Mg4 O5 Sr1 (C2/m)
functional: mTASK
reciprocal of the direction-averaged inverse hole effective mass: 1.115 m_0

Ca1 Ga2 N1 P3 Si1 (Cm)
functional: r²SCAN
remark: doubtful
reciprocal of the direction-averaged inverse hole effective mass: 0.636 m_0

Ga1 In1 S2 Se1 (Cm)
functional: GGA-PBEsol
remark: doubtful: the gap is so narrow that the bands may be inverted
reciprocal of the direction-averaged inverse hole effective mass: 0.837 m_0

As2 B4 P1 Sb1 (Pmm2)
functional: GFN1-xTB (tight binding)
reciprocal of the direction-averaged inverse hole effective mass: 0.195 m_0
shear modulus (VRH average): 114.3 GPa
aggregate Young's modulus Y (VRH): 273.1 GPa
ν_H: 0.194
estimated Vickers hardness (empirical correlation): 17.27 GPa